DFT results

## a-Nb0.9Hf0.1O2.1N0.23/InAs heterojunction
r2SCAN with hybrid band edges results
remark: a learned potential made the glass; this method failed its lab check
conduction band offset (insulator relative to the semiconductor): 1.987 eV
valence band offset (barrier for holes): 2.255 eV

## Sc2O3(110)/Sb(0001) interface
r2SCAN+rVV10 with HSE06 band edges results
n-type Schottky barrier height: 3.08 eV

## VNi2/β-Ga2O3(100) Schottky contact
r2SCAN with HSE06 band edges results
remark: this method failed its lab check
n-type Schottky barrier height: 0.31 eV
p-type Schottky barrier height: 3.88 eV

## CuGa2/InAlP2(001) Schottky contact
r2SCAN with HSE06 band edges results
remark: this method failed its lab check
n-type Schottky barrier height: 1.19 eV
p-type Schottky barrier height: 1.04 eV

## I41md NbP(103) on I-42m Cu2ZnGeSe4(101)
r2SCAN+rVV10 with HSE06 band edges results
remark: this method failed a lab check: a barrier's change between two metals on one substrate
n-type Schottky barrier height: 0.34 eV
p-type Schottky barrier height: 0.46 eV

## NiGa on Si(110)
r2SCAN with HSE06 band edges results
remark: this method failed its lab check
n-type Schottky barrier height: 0.50 eV
p-type Schottky barrier height: 0.62 eV

## HfB12(110) [Fm-3m]/Mg3P2O8(011) [P21/c] interface
r2SCAN+rVV10 with HSE06 band edges results
remark: this method failed a lab check: a barrier's change between two metals on one substrate
n-type Schottky barrier height: 2.93 eV
p-type Schottky barrier height: 4.32 eV

## a-ZrO1.71N0.19/1L-WSe2 heterojunction
r2SCAN with hybrid band edges results
remark: a learned potential made the glass; this method failed its lab check
conduction band offset (insulator relative to the semiconductor): 0.784 eV
valence band offset (barrier for holes): 2.19 eV

## amorphous Ti0.9Ba0.1O1.63N0.18 on 4H-SiC
r2SCAN with hybrid band edges results
remark: a learned potential made the glass; this method failed a lab check: barrier for electrons
conduction band offset (insulator relative to the semiconductor): -0.527 eV

## TaSe3(001) [P21/m]/HfO2(110) [Pca21] interface
r2SCAN+rVV10 with HSE06 band edges results
remark: this method failed a lab check: a barrier's change between two metals on one substrate
n-type Schottky barrier height: 4.44 eV
p-type Schottky barrier height: 1.60 eV

## ThP(100) [Fm-3m]/CdZnTe2(001) [P-4m2] [zincblende (100)] interface
r2SCAN+rVV10 with HSE06 band edges results
remark: this method failed a lab check: a barrier's change between two metals on one substrate
n-type Schottky barrier height: 0.36 eV
p-type Schottky barrier height: 1.16 eV

## Sn-terminated CaSnO3(010)/Os(0001) interface
r2SCAN+rVV10 with HSE06 band edges results
n-type Schottky barrier height: 1.60 eV

## TiSi/Si(110) Schottky contact, with segregated Al
r2SCAN with HSE06 band edges results
remark: this method failed its lab check
n-type Schottky barrier height: 0.53 eV
p-type Schottky barrier height: 0.59 eV

## Zr3Au/4H-SiC(000-1) Schottky contact
r2SCAN with HSE06 band edges results
remark: this method failed its lab check
n-type Schottky barrier height: 1.15 eV
p-type Schottky barrier height: 1.99 eV

## Cu3Sn(100) [Pmmn]/Gd3GaO6(110) [Cmc21] interface
r2SCAN+rVV10 with HSE06 band edges results
remark: this method failed a lab check: a barrier's change between two metals on one substrate; 4f levels left out
n-type Schottky barrier height: 2.25 eV
p-type Schottky barrier height: 3.08 eV

## TiB2/N-terminated diamond(001) Schottky contact
r2SCAN with HSE06 band edges results
remark: this method failed its lab check
n-type Schottky barrier height: 3.45 eV
p-type Schottky barrier height: 1.84 eV

## ZrN(100) [Fm-3m]/Ga2AsP(100) [P-4m2] [zincblende (110)] interface
r2SCAN+rVV10 with HSE06 band edges results
remark: this method failed a lab check: a barrier's change between two metals on one substrate
n-type Schottky barrier height: 1.19 eV
p-type Schottky barrier height: 0.57 eV

## Pmmn Cu3Sn(001) on P-4m2 AlGaAs2(001) [zincblende (100)]
r2SCAN+rVV10 with HSE06 band edges results
remark: this method failed a lab check: a barrier's change between two metals on one substrate
n-type Schottky barrier height: 1.16 eV
p-type Schottky barrier height: 0.59 eV

## Fm-3m Ir(111) on P42/mnm Bi2MgO6(101)
r2SCAN+rVV10 with HSE06 band edges results
remark: this method failed a lab check: a barrier's change between two metals on one substrate
n-type Schottky barrier height: -0.80 eV
p-type Schottky barrier height: 1.86 eV

## VNi3/Ge(110) Schottky contact
r2SCAN with HSE06 band edges results
remark: this method failed its lab check
n-type Schottky barrier height: 0.52 eV
p-type Schottky barrier height: 0.13 eV

## NbN(10-11) [P-6m2]/MoS2(0001) [R3m] interface
r2SCAN+rVV10 with HSE06 band edges results
remark: this method failed a lab check: a barrier's change between two metals on one substrate
n-type Schottky barrier height: 0.55 eV
p-type Schottky barrier height: 0.86 eV

## Cu(111) on CaMoO4(112) (scheelite structure)
r2SCAN+rVV10 with HSE06 band edges results
n-type Schottky barrier height: 0.63 eV

## Ni2Si on Si(110), with segregated Bi
r2SCAN with HSE06 band edges results
remark: this method failed its lab check
n-type Schottky barrier height: 0.34 eV
p-type Schottky barrier height: 0.78 eV

## VTe2/1L-MoSi2N4
r2SCAN+rVV10 with HSE06 band edges results
remark: this method failed a lab check: a barrier's change between two contacts, against spectra
n-type Schottky barrier height: 1.063 eV
p-type Schottky barrier height: 1.314 eV